Q: What does DFT (PBE) give for Cs2 Mn1 Sn1 Te4 (space group Fddd) (uniaxially strained by +3.6% along [010])?
A: The longest distance from Cs to its first shell of neighbours is 4.246 Å and the mean transverse strain is -0.851 %.

Task: estimate the DFT (PBE) result for CsPd2F5 (space group Imma) (+1.5% biaxial strain in the (001) plane).
Answer: longest distance from Cs to its first shell of neighbours 3.325 Å and strain normal to the (001) plane -1.487 %

Q: What does DFT (PBEsol) give for Br1 Cd1 Cs1 I2 (space group Pmmm) (uniaxially strained by +1.2% along [010])?
A: The longest distance from Cs to its first shell of neighbours is 4.830 Å and the mean transverse strain is -0.322 %.

Task: estimate the DFT (PBE) result for Cs1 I5 Pb1 Sn1 (space group Fmmm) (uniaxially strained by -0.5% along [010]).
Answer: longest distance from Cs to its first shell of neighbours 4.261 Å and mean transverse strain 0.112 %